Calculated properties

formula	symmetry	functional	remark	average nearest-neighbor distance at the 4-coordinate Cu site [Å]
CuI	#12	rVV10	-	2.562
Cu$_{2}$Sn$_{2}$AsBiSb$_{2}$	#5	r2SCAN	-	2.543
AlCuCsF$_{6}$	#5	r2SCAN	doubtful: two programs disagree under PBEsol	1.935